Simulation summary

clean α-Al2O3(0001) surface, Al atom (bonded to O and 2 C, and to 3 O of the surface) of intact adsorbed AlMe2(OiPr), adsorbate coverage of 0.73 per nm² / HSE06 ΔSCF on r2SCAN+rVV10 geometries (remark: its lab check passed, but had no case like this; its calibration, in a metal, may not carry over; at best metastable, as a reacted form is lower) / Al 2p3/2 BE (vs. E_vac of the adsorbate-free surface, one-point calibration to experiment): 79.87 eV
bare NiAl(110), surface Al atom (bonded to 6 Ni and 4 Al, and to O of the adsorbate; level with the adsorbate-free surface's top heavy atom; one of 2 alike) beside reacted H2O2 (split into 2 × OH (on Al and Ni)), coverage 1.08 per nm² / PBEsol ΔSCF on r2SCAN+rVV10 geometries (remark: its lab check passed, but had no case like this; its calibration, in a metal, may not carry over; other products may be lower) / Al 2p3/2 binding energy (referenced to the Fermi level, calibrated to one measured line): 72.93 eV